Computed values

Calculations on a single V adatom on the Pt(100) surface with r2SCAN+rVV10 (remark: functionals disagree on its spin) yield a distance to the nearest Pt atom (at the easiest hop's saddle) of 2.29 Å, a height above the clean surface's outermost atom (at the easiest hop's saddle) of 1.73 Å, a Bader charge (at the easiest hop's saddle) of 1.12 e and a magnitude of its Hirshfeld spin moment (at the easiest hop's saddle) of 2.22 μB.